First-principles data

At the LAK on r²SCAN geometries level, an O atom (bonded to 1 In and 2 Ga; 3.74 Å from the defect) at interstitial H (charge +1; as a hydroxyl; nearest metals Zn at 2.2 Å, Zn at 2.4 Å, In at 2.5 Å, Ga at 2.7 Å and Ga at 2.8 Å) in InGaZnO4 in the amorphous state (remark: such values missed their lab check; a learned potential made the glass) shows a quadrupole coupling C_Q of ¹⁷O of 4.07 MHz.
According to DFT-r2SCAN, an O atom (bonded to 2 In and 1 Ga; 1.72 Å from the defect) at interstitial H (charge +1; as a hydroxyl; nearest metals Zn at 2.3 Å, Ga at 2.4 Å, Zn at 2.7 Å, In at 2.8 Å and Ga at 2.9 Å) in amorphous mixed oxide of indium, gallium and zinc in the atomic proportions 3:1:2 (remark: such values missed their lab check; a learned potential made the glass) has a quadrupole coupling C_Q of ¹⁷O of 4.02 MHz and a field-gradient asymmetry η of 0.47.
According to LAK on r²SCAN geometries, an O atom (bonded to 3 Ga; 2.57 Å from the defect) at interstitial H (charge -1; as H on metal; nearest metals Ga at 1.5 Å, Ga at 2.7 Å, Ga at 2.9 Å, Ga at 3.1 Å and Ga at 3.4 Å) in Ga2O3 in the amorphous state (remark: such values missed their lab check; a learned potential made the glass; usually not the lowest form at this charge) has a quadrupole coupling C_Q of ¹⁷O of 5.59 MHz.
At the LAK on r²SCAN geometries level, an O atom (neighbours Ga at 1.81 Å (which has 4 O), In at 2.13 Å (6 O), In at 2.18 Å (4 O); 2.62 Å from the defect) at an O vacancy holding one H (charge +1; as H on metal; the missing O was bonded to 3 In and 1 Ga; nearest metals In at 2.1 Å, Ga at 2.2 Å, In at 2.3 Å, In at 2.7 Å and Zn at 3.0 Å) in amorphous In-Ga-Zn oxide (In:Ga:Zn = 4:1:1) (remark: such values missed their lab check; a learned potential made the glass) shows a quadrupole coupling C_Q of ¹⁷O of 5.01 MHz and a field-gradient asymmetry η of 0.34.
According to r²SCAN with semicore states, an O atom (bonded to 1 In, 1 Ga and 1 Zn at 1.85 to 2.18 Å) in amorphous mixed oxide of indium, gallium and zinc in the atomic proportions 4:2:3 (melt-quench model no. 4, without defects) (remark: such values missed their lab check; a learned potential made the glass) has a quadrupole coupling C_Q of ¹⁷O of 4.76 MHz.
At the LAK on r²SCAN geometries level, an O atom (bonded to 2 In and 2 Ga; 3.37 Å from the defect) at an O vacancy holding one H (charge -1; as H on metal; the missing O was bonded to 3 Ga; nearest metals Ga at 1.6 Å, In at 1.8 Å, Ga at 2.1 Å, Ga at 3.1 Å and Ga at 3.4 Å) in a-In-Ga-O (cation ratio In:Ga = 1:5) (remark: such values missed their lab check; a learned potential made the glass; metals trap two of the electrons, and in HSE06 such forms are almost never as stable as charge +1) shows a quadrupole coupling C_Q of ¹⁷O of 1.71 MHz.
At the DFT-r2SCAN level, an O atom (neighbours Zn at 1.91 Å (which has 4 O), Zn at 1.98 Å (4 O), Zn at 1.99 Å (4 O); 3.39 Å from the defect) at an O vacancy holding one H (charge -1; as H on metal; the missing O was bonded to 1 In and 2 Zn; nearest metals Zn at 1.9 Å, Zn at 1.9 Å, In at 2.5 Å, Zn at 3.0 Å and Ga at 3.1 Å) in amorphous In-Ga-Zn oxide (In:Ga:Zn = 1:1:4) (remark: such values missed their lab check; a learned potential made the glass; metals trap two of the electrons, and in HSE06 such forms are almost never as stable as charge +1; includes a lasting rearrangement of the glass) shows a quadrupole coupling C_Q of ¹⁷O of 3.85 MHz and a field-gradient asymmetry η of 0.48.
At the LAK on r²SCAN geometries level, an O atom (bonded to 3 In and 1 Ga; 3.93 Å from the defect) at an O vacancy holding one H (charge +1; as H on metal; the missing O was bonded to 2 In and 1 Ga; nearest metals Ga at 1.9 Å, In at 2.0 Å, In at 2.1 Å, Ga at 3.4 Å and In at 3.6 Å) in a-In-Ga-O (cation ratio In:Ga = 2:1) (remark: such values missed their lab check; a learned potential made the glass) shows a quadrupole coupling C_Q of ¹⁷O of 2.91 MHz.